Simulation summary

| Crystal | Space group | System | Method | Magnetic moment [μB/atom] |
|---|---|---|---|---|
| TiBiAl2O6 | No. 146 | - | revPBE | 0.10 |
| GdAuAl3 | I4mm | - | PW91 | 1.40 |
| ScMn2Sb2 | No. 164 | +2.4% biaxial strain in the (0001) plane | AM05 | 0.00 |
| TaFe2 | P63/mmc | - | RPBE | 0.75 |